Calculated properties

| Formula | Case | Method | Remark | Result |
|---|---|---|---|---|
| subsurface interstitial F under the Ru/Si-terminated CsCl-type RuSi(110) surface | most favorable subsurface site in the top 2.15 Å for the most weakly adsorbed atom at a coverage of 9.6 F atoms per nm² (7 per supercell), the rest left on the surface | rev-vdW-DF2 | a host atom moved far off its site; metastable, as a structure with a displaced host atom lies over 1 eV lower | largest displacement of a host atom (in the cell, from all its F atoms together) 1.18 Å; strain energy of the host lattice (in the cell, from all its F atoms together) 6.84 eV |
| Ni(CO)4 adsorbed on the CH3-precovered Si-terminated NiSi2(111) surface (5.2 CH3/nm²) | lateral cell area: 1.15 nm² | r²SCAN+rVV10//rev-vdW-DF2 | the same calculation in rev-vdW-DF2 missed its lab check on clean surfaces | adsorption energy (negative if bound) -0.43 eV; change in adsorption energy from the clean surface (positive if weaker) 0.00 eV |
| (101) surface of α-cristobalite SiO2 with 4.9 Q³ silanols/nm² | band of the Mo-N stretch of N bonded to two C and Mo (one mode per cell) at the reacting site after the step O-H* + Mo(NtBu)2(NMe2)2 → O-Mo(NtBu)2(NMe2)* + HNMe2, A_cell = 1.6 nm² | r²SCAN+rVV10 | not checked against measurements; the product may have lower forms | infrared intensity (per cell, field normal to the surface) 1.8 km/mol |
| cubic diamond (carbon) | germanium–vacancy pair (Ge_C–V_C), charge +1, spin 1/2, about C2h symmetry, nucleus: C with 4 C at 1.53 to 1.56 Å, 1.53 Å from the atom with the most spin, mean of 2 alike | HSE06 hybrid DFT | - | principal ¹³C hyperfine value (smallest in size) -6.52 MHz; principal ¹³C hyperfine value (middle in size) -8.50 MHz; principal ¹³C hyperfine value (largest in size) -9.20 MHz; core-polarization part of the isotropic ¹³C hyperfine coupling 0.48 MHz |
| polar o-ZrO2 with 6.25% of the cations replaced by Sn | (111) film, εxx = εyy = +2%, single SQS cell (Zr30Sn2O64), lowest unconstrained switching pathway found, 32 f.u. switched | r2SCAN meta-GGA | not checked against measurements; the saddle is unconfirmed | switching barrier 16.6 meV per formula unit |
| RuH2Cl2···SiH3Cl product complex formed by gas-phase ligand exchange between RuHCl3 and SiH4 | singlet state | ωB97M-V//ωB97X-D3(BJ) | not checked against measurements; a ground state's spin is unsure | enthalpy at 298 K relative to the separated reactants -144.2 kJ/mol |
| H-terminated 4H-SiC(0001) (one H per surface Si atom) | etch step (*C)2SiH2 + H(g) → (*C)SiH3 + *C• (H• breaking the Si-C back bond, from the Si side; once the site has reacted with 1 H2), 0.98 nm² slab model | HSE06-D3(BJ)//r²SCAN+rVV10 | this method missed its lab check on barriers; a lower path may exist; on the hexagonally stacked one of this polytype's two terraces; semilocal DFT tends to lower or remove radicals' barriers | activation barrier (from the adsorbed state) 0.28 eV; transition-state energy (relative to the separated reactants) 0.25 eV; reverse barrier 0.40 eV |
| MoO2(acac)2 adsorbed on Mo(321) precovered with 1.2 acac per nm² | 1.67 nm² cell, acac: acetylacetonate | optB88-vdW//rev-vdW-DF2 | the same calculation in rev-vdW-DF2 missed its lab check on clean surfaces | adsorption energy (negative if bound) -6.11 eV |
| bilayer of boron phosphide on WSSe (Se-W-S from the bottom) midway between AbA Bc and AbA Ca stacking | stacking listed bottom to top, anions in uppercase, layers strained to a common in-plane lattice constant | rev-vdW-DF2 in Quantum ESPRESSO on VASP's geometries | not checked against measurements; sensitive to the choice of valence shells | energy relative to AbA Bc stacking 26.73 meV per unit cell |
| a-InZnO (In:Zn = 1:5) | O atom (bonded to 1 In and 3 Zn; to 1 In and 4 Zn without the defect; 3.25 Å from the defect) at an O vacancy holding one H (charge -1; as H on metal; the missing O was bonded to 1 In and 3 Zn; nearest metals Zn at 1.9 Å, Zn at 2.0 Å, Zn at 2.1 Å, In at 2.6 Å and Zn at 3.1 Å) | r2SCAN meta-GGA | not checked against measurements; a learned potential made the glass; metals trap two of the electrons, and in HSE06 such forms are almost never as stable as charge +1; without the cell's charged background, about 0.2 eV higher per unit of positive charge; with the core hole its sign may differ | initial-state O 1s binding-energy shift (relative to its element's mean in the defect-free film) 0.28 eV; initial-state O 1s binding-energy shift (relative to the same atom without the defect) -0.04 eV |
| reaction Ru(CH2CHCHCH2)(PhEt)* → Ru(CH2CHCHCH)(PhEt)* + H* on Ru(0001) precovered with 7.5 O per nm² | 1.59 nm² cell, PhEt: ethylbenzene | harmonic transition-state theory on optB88-vdW//rev-vdW-DF2 | the same calculation in rev-vdW-DF2 missed its lab check on clean surfaces' barriers; an adsorbate's ring lies on the surface, and has nearly left its metal; an adsorbed state may be short-lived; the barrier may be far too high, as the path may not begin at the reactant's lowest pose; may be too fast, as any rise to the separated fragments isn't counted | log10 of the forward rate constant in s⁻¹ (200 °C) 4.5; log10 of the forward rate constant in s⁻¹ (300 °C) 5.9; log10 of the forward rate constant in s⁻¹ (400 °C) 7.0 |
| gaseous SnH3(OH) | name: trihydrido(hydroxo)tin | binary-encounter-Bethe (BEB) theory on G0W0 levels//ωB97X-D3(BJ) | not checked against measurements | total electron-impact ionization cross section at 12 eV 0.0927 Å²; total electron-impact ionization cross section at 15 eV 0.989 Å²; total electron-impact ionization cross section at 20 eV 2.69 Å²; total electron-impact ionization cross section at 30 eV 5.00 Å²; total electron-impact ionization cross section at 50 eV 6.73 Å²; total electron-impact ionization cross section at 70 eV 7.04 Å² |
| Al in place of Si at the coincident-lattice interface between the Si-terminated (111) face of CoSi2 and the (110) face of bcc Ta | Γ = 1/1.22 atoms/nm², 5:8 interface supercell, twisted by 24.7°, Ta lattice strained 0.5% and -1.5% | r2SCAN meta-GGA | not checked against measurements; an idealized interface, with no sites tried inside the Ta | segregation energy from a substitutional site in bulk CoSi2 (negative if bound) (most stable site) -0.35 eV |
| the reactant complex of the gas-phase protolysis Al(C2H5)(NH2)2 + NH3 → Al(NH2)3 + C2H6 | singlet | ωB97X-D3(BJ) | - | entropy at 298 K and 1 bar relative to the separated reactants -125.0 J/(mol K); total Hirshfeld charge on the first reactant's atoms -0.28 e |
| conversion of adsorbed Rh(acac)(CO)2 into Rh(CH3C(O)CHC(CH2)O)(CO)2* and H* on Rh(211) pre-covered with 7.9 O atoms nm⁻² | 1.78 nm² cell, acac: acetylacetonate | harmonic transition-state theory on optB88-vdW//rev-vdW-DF2 | the same calculation in rev-vdW-DF2 missed its lab check on clean surfaces' barriers; the surface itself rearranges; the layer rearranges into a higher form than its reference, and a lower one may exist; may be too fast, as any rise to the separated fragments isn't counted | log10 of the forward rate constant in s⁻¹ (200 °C) 0.5; log10 of the forward rate constant in s⁻¹ (300 °C) 2.5; log10 of the forward rate constant in s⁻¹ (400 °C) 3.9 |
| a-Al2O3 on a-InGaZnO4 | Zn atom (bonded to 4 O at 1.94 to 2.04 Å; 3.0 Å from the defect's centre; 6.7 Å into the amorphous InGaZnO4 from the other interface) at an O vacancy with added 2 H (charge +4; 6.3 Å into the amorphous InGaZnO4 from the interface) in a stack | r²SCAN ΔSCF on HSE06 geometries | atoms' shifts narrowly missed their lab check; one small model of the interface; includes a wider rearrangement of the stack; an unsure alignment; the passivant doesn't stay bonded at the defect | core-level Zn 2p binding-energy shift (relative to the mean line inside the amorphous InGaZnO4 without the defect) 1.14 eV |